Within DFT-LDA, Li5 O5 Sb1 in C2/m, #12 is found to have a conduction-band effective mass of 0.56 mₑ.

Pb3Mg2S5 in C2/m (on the lattice of Pb3Cd2S5) was studied in N12, where its conduction-band effective mass equals 0.27 mₑ.

O4 Sn3 Zn1 in P4mm, #99 was studied in N12, where its conduction-band effective mass equals 0.45 mₑ.

Within r²SCAN, In1 N4 Sc3 in C2/c, #15 (+1.5% isotropic strain within the (001) plane) is found to have a conduction-band effective mass of 0.44 mₑ.

Cd1 Cl2 H8 N4 in C2/m, #12 was studied in PBEsol+D3, where its conduction-band effective mass equals 0.86 mₑ.

Within GGA-PBEsol, Cu1 F1 Se1 Sr1 in P4/nmm, #129 (+1.5% (001) biaxial strain, out-of-plane dimension fixed) is found to have a conduction-band effective mass of 0.23 mₑ.

Within HSE06+D3(BJ), C6H3Cl2NO2 in P21/m, #11 (external pressure of 4 GPa) is found to have a conduction-band effective mass of 1.75 mₑ.

Within HSE, yavapaiite-type BaZrP2O8 is found to have a conduction-band effective mass of 1.41 mₑ.

Within DFT-LDA, Ba1 Pd1 S2 in Cmcm, #63 is found to have a conduction-band effective mass of 0.55 mₑ.

IrSi4O10 in P4/ncc was studied in r²SCAN+D3(BJ) (remark: doubtful), where its conduction-band effective mass equals 5.25 mₑ.

Within SG4, MgZn6S6Se in R3m (at 1.5 GPa) is found to have a conduction-band effective mass of 0.16 mₑ.

Within rev-vdW-DF2, Br1 I3 In2 La2 O4 in I4mm, #107 is found to have a conduction-band effective mass of 0.36 mₑ.

Within GLLB-SC, Cd3Hg2Zn3S8 in P3m1 is found to have a conduction-band effective mass of 0.15 mₑ.

Within r²SCAN, Cd2SeTe in P-4m2 (+3% uniaxial strain along [100]) is found to have a conduction-band effective mass of 0.09 mₑ.

F6 Hg1 Zr1 in P-31c, #163 was studied in GLLB-SC, where its conduction-band effective mass equals 1.10 mₑ.

Within HISS, CH4N2Se in Pmc21, #26 (under +3.6% shear between [100] and [001]) is found to have a conduction-band effective mass of 1.64 mₑ.

Within TASK, Te1 Zn1 in P6422, #181 (external pressure of 8 GPa) is found to have a conduction-band effective mass of 0.24 mₑ. When Te1 Zn1 (cubic (Td), F-43m) at ambient pressure is measured, the electron mass is 0.12 m_e (single crystal).

MgCdZnHgS4 in Pmm2 was studied in AM05, where its conduction-band effective mass equals 0.15 mₑ.

Within GGA-PBEsol, SrNb2S6 in P-31m is found to have a conduction-band effective mass of 0.73 mₑ.

Within rVV10, C22H14N2 in P21/c (at 1 GPa) is found to have a conduction-band effective mass of 1.32 mₑ.

Within r²SCAN, Ir1 Li1 S2 in P-3m1, #164 (remark: doubtful) is found to have a conduction-band effective mass of 0.58 mₑ.

Ge1 Li1 Lu1 Ni1 in F-43m, #216 (lattice fixed to that of LiLuNiSi) was studied in DFT-LDA, where its conduction-band effective mass equals 0.61 mₑ.

Within GLLB-SC, cubic double perovskite Ba2YNbO6 ([111] axis strained uniaxially by +1%) is found to have a conduction-band effective mass of 0.83 mₑ.

Within LAK, Pb4 Se4 Sn1 Te1 in R3m, #160 is found to have a conduction-band effective mass of 0.16 mₑ.